Calculated properties

crystal & case & theory & remark & result \\
\hline
hydrolytic cleavage of the germanium–oxygen bond of the SiGe model compound Ge(SiH₃)₃-OH by H2O in an aqueous medium & 3 further explicit waters, in pure water, an alternative to the lowest path found, associative path & PBE0-D3(BJ)/SMD//B3LYP-D4 & this method missed its lab check & activation free energy at 25 °C (largest rise from the reactants or any earlier minimum) 111.2 kJ/mol \\
gaseous MoCl5(OSiMe3) & name: pentachloro(trimethylsiloxo)molybdenum & ωB97X-D3(BJ) & - & max. bond angle Cl-Mo-O 171 ° \\
adsorbate-free Mo(110) & band of the C-H stretch of CH bonded to two C and two Mo (4 modes per cell) at the reacting site before the step C5H5* + H* → CpH (earlier: CpH dissociates at a bond to H), 1.1 nm² cell & rev-vdW-DF2 & - & average interatomic distance in the bonds that stretch 1.096 angstrom \\
AlN model cluster AlCl₂(H₂O)-NHAl(OH)₂(H₂O) at the first transition state of its aluminum–nitrogen bond cleavage by H₃PO₄ in aqueous medium & 3 further explicit waters, etchant at 1 mol/L, a path on which the metal first binds the new group; at this point: Al-O forms & ωB97M-V/SMD//B3LYP-D4 & - & Wiberg index of the scissile Al–N bond to the leaving group 0.50; IAO charge on the central Al atom 1.20 e; leaving-nitrogen IAO charge -1.03 e; Al-O Wiberg bond order (forming bond) 0.14 \\